Calculated properties

V_O near the m-HfO₂(001)/a-SiO₂ interface, 0.5 Å into the monoclinic HfO2 from interface 2, at a site bonded to 2 Hf + 1 Si by HISS (remark: one site in one model; includes a wider rearrangement of the stack; the same calculation in HSE06 missed its lab check) => transition level above valence band of monoclinic HfO2 (+2/+1) 3.78 eV, transition level above valence band of monoclinic HfO2 (+1/0) 3.98 eV